Simulation summary

hexagonal Zr₄InSiC₂ [P-6m2] by SevenNet-l3i5 (machine-learned potential) => bulk modulus 134 GPa